Calculated properties

Calculations on Au4Ni2Li3 in C2/m with hybrid DFT (HSE06) yield a calculated electronic band gap of 0.0 eV.
With HSEsol, we obtain for Li6Si in R-3m a calculated electronic band gap of 0.0 eV.
With PBE0, we obtain for MgHg5SeTe5 in P3m1 a calculated electronic band gap of 0.8 eV.
With ωB97X, we obtain for AlInS3 in R3m (on the lattice of AlInSe3) a calculated electronic band gap of 6.8 eV.